First-principles data

We ran HSE06 on the (100) surface of Ba2MgF6 (I4/mmm) (4.0 Å film) and found that its electron affinity is 1.21 eV.
We ran WC on a trigonal calcium nitride(11-20) slab (No. 164) (d_slab = 9.6 Å) and found that its electron affinity is 1.23 eV.